First-principles data

| Compound | Symmetry | System | Theory | Remark | ω_max(Γ) [cm⁻¹] |
|---|---|---|---|---|---|
| Sc2Au4Cu2B | I4/mmm | - | DFT (PBEsol) | without LO-TO splitting | 507 |
| Fe3Ga | #71 | -1% uniaxial strain along [010] | PET-OMat-S (machine-learned potential) | doubtful: it relaxed to a cell whose proportions differ from the given one's by over 8%; without LO-TO splitting | 271 |